Q: What does r²SCAN give for a Ga atom (bonded to 4 O; 2.80 Å from the defect) at an O vacancy (charge 0; the missing O was bonded to 3 Ga; nearest metals Ga at 1.4 Å, Ga at 1.6 Å, Ga at 2.0 Å, Ga at 2.8 Å and Zn at 3.1 Å) in amorphous Ga-Zn oxide (Ga:Zn = 5:1) (remark: not checked against measurements; a learned potential made the glass; with the core hole its sign may differ)?
A: The initial-state Ga 1s binding-energy shift (relative to its element's mean in the defect-free film) is -0.43 eV and the initial-state Ga 1s binding-energy shift (relative to the same atom without the defect) is -0.04 eV.

Task: estimate the r²SCAN result for a Ga atom (with a share of the trapped electrons; neighbours O at 1.94, 1.94 and 2.23 Å; H at 1.76 Å; nearest metal Ga at 2.50 Å; 1.74 Å from the defect) at an O vacancy with one H 3.0 Å away (charge -1; as H on metal; the missing O was bonded to 2 Ga and 2 Zn; the metals nearest to the vacant site are Ga at 1.1 Å, Ga at 1.7 Å, Zn at 2.5 Å, Ga at 3.2 Å and Zn at 3.4 Å) in amorphous gallium zinc oxide with an atomic Ga:Zn ratio of 2:1 (remark: not checked against measurements; a learned potential made the glass; metals trap two of the electrons; includes a lasting rearrangement of the glass; without the cell's charged background, about 0.2 eV higher per unit of positive charge; with the core hole its sign may differ).
Answer: initial-state Ga 1s binding-energy shift (relative to its element's mean in the defect-free film) 0.17 eV and initial-state Ga 1s binding-energy shift (relative to the same atom without the defect) 0.35 eV

Task: estimate the r²SCAN result for a Ga atom (bonded to 4 O; 3.29 Å from the defect) at an O vacancy holding two H (charge 0; as two H on metals; the missing O was bonded to 2 Ga and 1 Zn; nearest metals Ga at 1.7 Å, Ga at 2.9 Å, Ga at 3.1 Å, Zn at 3.6 Å and Ga at 3.7 Å) in amorphous gallium zinc oxide with an atomic Ga:Zn ratio of 1:1 (remark: not checked against measurements; a learned potential made the glass; includes a lasting rearrangement of the glass; with the core hole its sign may differ).
Answer: initial-state Ga 1s binding-energy shift (relative to its element's mean in the defect-free film) -0.18 eV and initial-state Ga 1s binding-energy shift (relative to the same atom without the defect) -0.17 eV

Task: estimate the r²SCAN result for a Ga atom (bonded to 4 O; 3.87 Å from the defect) at interstitial H (charge -1; as H on metal; nearest metals In at 1.8 Å, Zn at 1.9 Å, Ga at 2.3 Å, In at 2.6 Å and In at 3.5 Å) in amorphous In-Ga-Zn oxide (In:Ga:Zn = 2:3:1) (remark: not checked against measurements; a learned potential made the glass; usually not the lowest form at this charge; includes a lasting rearrangement of the glass; without the cell's charged background, about 0.2 eV higher per unit of positive charge; with the core hole its sign may differ).
Answer: initial-state Ga 1s binding-energy shift (relative to its element's mean in the defect-free film) 0.04 eV and initial-state Ga 1s binding-energy shift (relative to the same atom without the defect) -0.33 eV

Task: estimate the r²SCAN result for a Ga atom (bonded to 4 O; to 5 O without the defect; 2.31 Å from the defect) at an O vacancy holding one H (charge +1; as H on metal; the missing O was bonded to 2 Ga and 2 Zn; nearest metals Zn at 1.7 Å, Ga at 1.9 Å, Ga at 2.3 Å, Zn at 2.4 Å and Ga at 3.4 Å) in amorphous mixed oxide of indium, gallium and zinc in the atomic proportions 1:3:2 (remark: not checked against measurements; a learned potential made the glass; without the cell's charged background, about 0.2 eV higher per unit of positive charge; with the core hole its sign may differ).
Answer: initial-state Ga 1s binding-energy shift (relative to its element's mean in the defect-free film) 0.25 eV and initial-state Ga 1s binding-energy shift (relative to the same atom without the defect) 0.24 eV

Q: What does r²SCAN give for a Ga atom (bonded to 4 O; 3.40 Å from the defect) at an O vacancy (charge +2; the missing O was bonded to 1 In and 3 Ga; nearest metals In at 2.0 Å, Ga at 2.3 Å, Ga at 2.3 Å, Ga at 2.6 Å and Ga at 3.4 Å) in amorphous In-Ga-Zn oxide (In:Ga:Zn = 1:2:1) (remark: not checked against measurements; a learned potential made the glass; includes a lasting rearrangement of the glass; without the cell's charged background, about 0.2 eV higher per unit of positive charge; with the core hole its sign may differ)?
A: The initial-state Ga 1s binding-energy shift (relative to its element's mean in the defect-free film) is 0.06 eV and the initial-state Ga 1s binding-energy shift (relative to the same atom without the defect) is -0.16 eV.

Q: What does r²SCAN give for a Ga atom (bonded to 4 O; 3.35 Å from the defect) at interstitial H (charge +1; as a hydroxyl; nearest metals Ga at 2.3 Å, Ga at 2.7 Å, In at 2.7 Å, Ga at 2.8 Å and Ga at 2.9 Å) in amorphous In-Ga oxide (In:Ga = 1:2) (remark: not checked against measurements; a learned potential made the glass; includes a lasting rearrangement of the glass; without the cell's charged background, about 0.2 eV higher per unit of positive charge; with the core hole its sign may differ)?
A: The initial-state Ga 1s binding-energy shift (relative to its element's mean in the defect-free film) is -0.10 eV and the initial-state Ga 1s binding-energy shift (relative to the same atom without the defect) is -0.09 eV.

Task: estimate the r²SCAN result for a Ga atom (bonded to 5 O; 3.45 Å from the defect) at interstitial H (charge -1; as H on metal; nearest metals In at 1.8 Å, In at 2.1 Å, Ga at 2.7 Å, In at 3.2 Å and Ga at 3.4 Å) in amorphous indium gallium oxide with an atomic In:Ga ratio of 1:1 (remark: not checked against measurements; a learned potential made the glass; usually not the lowest form at this charge; includes a lasting rearrangement of the glass; without the cell's charged background, about 0.2 eV higher per unit of positive charge; with the core hole its sign may differ).
Answer: initial-state Ga 1s binding-energy shift (relative to its element's mean in the defect-free film) -0.38 eV and initial-state Ga 1s binding-energy shift (relative to the same atom without the defect) 0.02 eV

Q: What does r²SCAN give for a Ga atom (bonded to 6 O; 3.46 Å from the defect) at an O vacancy holding one H (charge +1; as H on metal; the missing O was bonded to 3 Ga; nearest metals Ga at 1.9 Å, Ga at 1.9 Å, Ga at 2.2 Å, Ga at 3.2 Å and Ga at 3.4 Å) in amorphous Ga₂O₃ (remark: not checked against measurements; a learned potential made the glass; without the cell's charged background, about 0.2 eV higher per unit of positive charge; with the core hole its sign may differ)?
A: The initial-state Ga 1s binding-energy shift (relative to its element's mean in the defect-free film) is -0.56 eV and the initial-state Ga 1s binding-energy shift (relative to the same atom without the defect) is -0.01 eV.

Q: What does r²SCAN give for a Ga atom (bonded to 4 O; 2.92 Å from the defect) at an O vacancy (charge 0; the missing O was bonded to 2 Ga and 1 Zn; nearest metals Zn at 1.3 Å, Ga at 1.5 Å, Ga at 2.9 Å, Ga at 3.2 Å and Ga at 3.3 Å) in amorphous mixed oxide of indium, gallium and zinc in the atomic proportions 1:4:1 (remark: not checked against measurements; a learned potential made the glass; with the core hole its sign may differ)?
A: The initial-state Ga 1s binding-energy shift (relative to its element's mean in the defect-free film) is 0.33 eV and the initial-state Ga 1s binding-energy shift (relative to the same atom without the defect) is 0.33 eV.

Task: estimate the r²SCAN result for a Ga atom (bonded to 6 O; 3.65 Å from the defect) at interstitial H (charge +1; as a hydroxyl; nearest metals Zn at 2.5 Å, Zn at 2.5 Å, In at 2.7 Å, In at 2.7 Å and In at 2.7 Å) in amorphous mixed oxide of indium, gallium and zinc in the atomic proportions 1:1:2 (remark: not checked against measurements; a learned potential made the glass; includes a lasting rearrangement of the glass; without the cell's charged background, about 0.2 eV higher per unit of positive charge; with the core hole its sign may differ).
Answer: initial-state Ga 1s binding-energy shift (relative to its element's mean in the defect-free film) -0.29 eV and initial-state Ga 1s binding-energy shift (relative to the same atom without the defect) -0.06 eV

Q: What does r²SCAN give for a Ga atom (bonded to 4 O; 3.16 Å from the defect) at an O vacancy holding two H (charge 0; as two H on metals; the missing O was bonded to 1 In and 2 Ga; nearest metals Ga at 2.1 Å, In at 2.1 Å, Ga at 2.4 Å, Ga at 3.2 Å and In at 3.7 Å) in amorphous mixed oxide of indium, gallium and zinc in the atomic proportions 3:2:1 (remark: not checked against measurements; a learned potential made the glass; with the core hole its sign may differ)?
A: The initial-state Ga 1s binding-energy shift (relative to its element's mean in the defect-free film) is -0.42 eV and the initial-state Ga 1s binding-energy shift (relative to the same atom without the defect) is -0.04 eV.

Task: estimate the r²SCAN result for a Ga atom (bonded to 5 O; 2.76 Å from the defect) at interstitial H (charge -1; as a hydroxyl; nearest metals Ga at 2.6 Å, Ga at 2.6 Å, Ga at 2.7 Å, Ga at 2.8 Å and Ga at 3.0 Å) in amorphous indium gallium oxide with an atomic In:Ga ratio of 1:5 (remark: not checked against measurements; a learned potential made the glass; metals trap two of the electrons, and in HSE06 such forms are almost never as stable as charge +1; includes a lasting rearrangement of the glass; without the cell's charged background, about 0.2 eV higher per unit of positive charge; with the core hole its sign may differ).
Answer: initial-state Ga 1s binding-energy shift (relative to its element's mean in the defect-free film) 0.35 eV and initial-state Ga 1s binding-energy shift (relative to the same atom without the defect) 0.35 eV

Q: What does r²SCAN give for a Ga atom (bonded to 4 O; 3.82 Å from the defect) at an O vacancy (charge +2; the missing O was bonded to 3 In; nearest metals In at 2.2 Å, In at 2.3 Å, In at 2.4 Å, Ga at 3.6 Å and Ga at 3.8 Å) in amorphous indium gallium oxide with an atomic In:Ga ratio of 3:1 (remark: not checked against measurements; a learned potential made the glass; includes a lasting rearrangement of the glass; without the cell's charged background, about 0.2 eV higher per unit of positive charge; with the core hole its sign may differ)?
A: The initial-state Ga 1s binding-energy shift (relative to its element's mean in the defect-free film) is 0.23 eV and the initial-state Ga 1s binding-energy shift (relative to the same atom without the defect) is 0.19 eV.

Task: estimate the r²SCAN result for a Ga atom (bonded to 4 O; to 5 O without the defect; 2.27 Å from the defect) at an O vacancy with one H 3.1 Å away (charge -1; as H on metal; the missing O was bonded to 1 In, 2 Ga and 1 Zn; the metals nearest to the vacant site are Zn at 1.6 Å, In at 2.0 Å, Ga at 2.3 Å, In at 3.2 Å and Ga at 3.4 Å) in amorphous InGaZnO4 of low density (5.24 g/cm³) (remark: not checked against measurements; a learned potential made the glass; it may ionize in a larger cell; metals trap two of the electrons, and in HSE06 such forms are almost never as stable as charge +1; without the cell's charged background, about 0.2 eV higher per unit of positive charge; with the core hole its sign may differ).
Answer: initial-state Ga 1s binding-energy shift (relative to its element's mean in the defect-free film) -0.10 eV and initial-state Ga 1s binding-energy shift (relative to the same atom without the defect) 0.47 eV

Q: What does r²SCAN give for a Ga atom (bonded to 5 O; to 4 O without the defect; 3.81 Å from the defect) at an O vacancy with one H 2.9 Å away (charge -1; as H on metal; the missing O was bonded to 1 Ga and 3 Zn; the metals nearest to the vacant site are Zn at 1.7 Å, Ga at 1.7 Å, Zn at 1.7 Å, Zn at 2.6 Å and Zn at 2.9 Å) in amorphous mixed oxide of indium, gallium and zinc in the atomic proportions 1:3:6 (remark: not checked against measurements; a learned potential made the glass; metals trap two of the electrons, and in HSE06 such forms are almost never as stable as charge +1; without the cell's charged background, about 0.2 eV higher per unit of positive charge; with the core hole its sign may differ)?
A: The initial-state Ga 1s binding-energy shift (relative to its element's mean in the defect-free film) is 0.11 eV and the initial-state Ga 1s binding-energy shift (relative to the same atom without the defect) is 0.10 eV.

Q: What does r²SCAN give for a Ga atom (bonded to 5 O; 3.71 Å from the defect) at an O vacancy holding one H (charge -1; as H on metal; the missing O was bonded to 2 In and 2 Ga; nearest metals In at 1.9 Å, Ga at 1.9 Å, Ga at 2.1 Å, In at 2.6 Å and Ga at 3.5 Å) in amorphous In-Ga oxide (In:Ga = 2:1) (remark: not checked against measurements; a learned potential made the glass; metals trap two of the electrons, and in HSE06 such forms are almost never as stable as charge +1; without the cell's charged background, about 0.2 eV higher per unit of positive charge; with the core hole its sign may differ)?
A: The initial-state Ga 1s binding-energy shift (relative to its element's mean in the defect-free film) is 0.30 eV and the initial-state Ga 1s binding-energy shift (relative to the same atom without the defect) is -0.07 eV.

Task: estimate the r²SCAN result for a Ga atom (bonded to 4 O; 3.72 Å from the defect) at an O vacancy holding two H (charge 0; as two H on metals; the missing O was bonded to 4 Zn; nearest metals Zn at 1.9 Å, Zn at 1.9 Å, Zn at 1.9 Å, Zn at 2.2 Å and Ga at 3.5 Å) in amorphous mixed oxide of indium, gallium and zinc in the atomic proportions 5:1:6 (remark: not checked against measurements; a learned potential made the glass; with the core hole its sign may differ).
Answer: initial-state Ga 1s binding-energy shift (relative to its element's mean in the defect-free film) 0.32 eV and initial-state Ga 1s binding-energy shift (relative to the same atom without the defect) -0.08 eV

Q: What does r²SCAN give for a Ga atom (bonded to 4 O; 3.29 Å from the defect) at an O vacancy (charge +2; the missing O was bonded to 1 Ga and 2 Zn; nearest metals Zn at 2.0 Å, Ga at 2.4 Å, Zn at 2.7 Å, Zn at 2.8 Å and Ga at 3.3 Å) in amorphous mixed oxide of indium, gallium and zinc in the atomic proportions 2:1:3 (remark: not checked against measurements; a learned potential made the glass; includes a lasting rearrangement of the glass; without the cell's charged background, about 0.2 eV higher per unit of positive charge; with the core hole its sign may differ)?
A: The initial-state Ga 1s binding-energy shift (relative to its element's mean in the defect-free film) is 0.31 eV and the initial-state Ga 1s binding-energy shift (relative to the same atom without the defect) is 0.47 eV.